Q: What does PET-OMat-S (machine-learned potential) give for a neutral Cd vacancy (site 2 of 3) in Cd2HgTe3 [P-4m2] (24-atom supercell, referenced to the pure elements)?
A: The E_form is 2.23 eV.

Q: What does PBEsol give for a neutral Mg vacancy in MgYSn2 [I-42m] (32-atom cell, from the pure elements)?
A: The E_form is 1.38 eV.

Task: estimate the HSE06 result for neutral antisite Ti on the Ni sublattice in Ti3MoNi2 [P4/mmm] (24-atom supercell, referenced to the pure elements) (remark: doubtful: it includes the strain energy of another functional's geometry).
Answer: E_form 1.30 eV

Q: What does PET-OMat-S (machine-learned potential) give for a neutral Ga vacancy (site 1 of 2) in Ga2AlBP4 [P3m1] (32-atom supercell, referenced to the pure elements)?
A: The E_form is 3.81 eV.

Q: What does PET-OMAD-S+D3(BJ) (machine-learned potential) give for neutral antisite Al on the As sublattice in InAlPAs [P-4m2] (32-atom supercell, referenced to the pure elements)?
A: The E_form is 2.94 eV.

Task: estimate the HSE06 result for a neutral Ir vacancy in Sr2CaLaIr [P4/mmm] (30-atom cell, from the pure elements) (remark: doubtful: it includes the strain energy of another functional's geometry).
Answer: E_form 1.01 eV

Task: estimate the PET-OMat-S (machine-learned potential) result for a neutral Zn vacancy (8-fold site) in Pd4Zn2SnGe [P4/mmm] (32-atom supercell, referenced to the pure elements).
Answer: E_form 0.86 eV

Q: What does r2SCAN give for neutral antisite I on the Bi sublattice in LaBi2O4I [P4/mmm] (32-atom supercell, referenced to the pure elements)?
A: The E_form is 3.40 eV.

Task: estimate the r2SCAN result for a neutral Ti-on-Ta antisite (site 1 of 3) in Ti5Ta5W2 [C2/m] (36-atom cell, from the pure elements).
Answer: E_form 0.24 eV

Task: estimate the optB86b-vdW result for a neutral Pt vacancy in CuPtSb [F-43m] (24-atom supercell, referenced to the pure elements) (remark: doubtful: it includes the strain energy of another functional's geometry).
Answer: E_form 0.90 eV

Task: estimate the r²SCAN+rVV10 result for a neutral Te interstitial in Cd5HgSeTe5 [P3m1] (36-atom supercell, referenced to the pure elements) (remark: doubtful: it includes the strain energy of another functional's geometry).
Answer: E_form 1.02 eV

Q: What does WC give for neutral antisite Au on the In sublattice in PdAu3Cu2In3 [P-62m] (27-atom supercell, referenced to the pure elements) (remark: doubtful: it includes the strain energy of another functional's geometry)?
A: The E_form is 0.15 eV.

Q: What does PBEsol give for neutral antisite Pt on the Ag sublattice (site 2 of 2) in PtPd5Ag4 [P4/mmm] (40-atom supercell, referenced to the pure elements)?
A: The E_form is 0.09 eV.

Task: estimate the MACE-MPA-0 (machine-learned potential) result for neutral antisite Mn on the Zn sublattice in MnFe2ZnN [P4/mmm] (30-atom supercell, referenced to the pure elements).
Answer: E_form 0.60 eV

Task: estimate the HSE06 result for a neutral As vacancy (site 1 of 2) in La8As4PSe3 [R-3m] (32-atom cell, from the pure elements) (remark: doubtful: it includes the strain energy of another functional's geometry).
Answer: E_form 4.11 eV

Task: estimate the HSE06 result for a neutral As vacancy (next to 6 Hf) in SrHf3As4 [P63/mmc] (48-atom cell, from the pure elements) (remark: doubtful: it includes the strain energy of another functional's geometry).
Answer: E_form 3.06 eV